ZrAuZn [Immm] was studied in DFT-r2SCAN, where its Zr 4d projected DOS at the Fermi level (states/eV per Zr atom) equals 0.87, its Au 5d projected DOS at the Fermi level (states/eV per Au atom) equals 0.079 and its Zn 3d projected DOS at the Fermi level (states/eV per Zn atom) equals 0.011. SrAu6Zn intermetallic [P4/mmm, No. 123] was studied in DFT-r2SCAN, where its enthalpy of formation equals -0.3 eV atom⁻¹.